At the r²SCAN and r²SCAN+rVV10 level, LiClO4·3H2O (space group P63mc, #186) (remark: signs depend on the cell's orientation) shows a r33 of 1.76 pm/V, a r13 of -0.73 pm/V and a r51 of -0.40 pm/V.
According to r2SCAN, CaAl2O4 (space group P21) (remark: signs depend on the cell's orientation) has a r43 of -0.07 pm/V and a r63 of -0.02 pm/V.
At the r2SCAN level, HoHO (space group F-43m, #216) (remark: signs depend on the cell's orientation) shows a r41 of -2.68 pm/V.
At the r2SCAN level, Li8GeO6 (space group P63cm, #185) (remark: signs depend on the cell's orientation) shows a r33 of 1.09 pm/V, a r13 of -0.91 pm/V and a r51 of -0.74 pm/V.
At the r2SCAN level, La5Y3O12 (space group I212121) (remark: signs depend on the cell's orientation) shows a r41 of 0.45 pm/V, a r52 of 0.34 pm/V and a r63 of 0.24 pm/V.
At the r2SCAN level, Cd5(BO3)3F (space group Cm, #8) (remark: signs depend on the cell's orientation) shows a r62 of 0.82 pm/V, a r23 of 0.18 pm/V, a r51 of 0.03 pm/V and a r53 of 0.00 pm/V.
According to r²SCAN and r²SCAN+rVV10, BaS3 (space group P21212, #18) (remark: signs depend on the cell's orientation) has a r41 of -0.50 pm/V, a r63 of -0.48 pm/V and a r52 of 0.15 pm/V.
At the r²SCAN and r²SCAN+rVV10 level, GaSeS (space group P1, #1) (remark: signs depend on the cell's orientation) shows a r22 of -4.58 pm/V, a r13 of 3.76 pm/V, a r43 of -3.73 pm/V, a r11 of -3.52 pm/V, a r23 of 3.43 pm/V and a r62 of -3.06 pm/V.
According to r2SCAN, SrTiSi3O9 (space group P-6c2, #188) (remark: signs depend on the cell's orientation) has a r22 of -1.47 pm/V.
At the r2SCAN level, BaAl4O7 (space group Pmn21, #31) (remark: signs depend on the cell's orientation) shows a r33 of 2.57 pm/V, a r13 of 0.76 pm/V, a r23 of 0.38 pm/V, a r51 of 0.32 pm/V and a r42 of -0.32 pm/V.
At the r2SCAN level, Na2ZnSiO4 (space group Pc) (remark: signs depend on the cell's orientation) shows a r53 of 0.37 pm/V, a r62 of 0.28 pm/V, a r21 of 0.18 pm/V and a r33 of -0.02 pm/V.
At the r²SCAN and r²SCAN+rVV10 level, ZnInGaTeSe3 (space group P1, #1) (remark: signs depend on the cell's orientation) shows a r52 of 4.23 pm/V, a r41 of 4.17 pm/V, a r63 of 3.81 pm/V, a r22 of 0.86 pm/V, a r43 of 0.81 pm/V and a r23 of 0.49 pm/V.
According to r2SCAN, La4Cu4O4Se3S (space group P4mm) (remark: signs depend on the cell's orientation) has a r51 of -0.59 pm/V, a r33 of -0.32 pm/V and a r13 of -0.01 pm/V.
At the r2SCAN level, ordered In0.5Al0.5N (space group Pmc21, #26) (remark: signs depend on the cell's orientation) shows a r13 of 1.44 pm/V, a r33 of -1.18 pm/V, a r51 of 0.94 pm/V, a r23 of 0.43 pm/V and a r42 of 0.23 pm/V.
At the r2SCAN level, GaO (space group P41212, #92) (remark: signs depend on the cell's orientation) shows a r41 of -0.33 pm/V.
According to r²SCAN and r²SCAN+rVV10, ordered Mg0.5Zn0.5Se (space group P3m1, #156) (remark: signs depend on the cell's orientation) has a r22 of 1.51 pm/V, a r33 of 0.75 pm/V, a r13 of -0.67 pm/V and a r51 of -0.49 pm/V.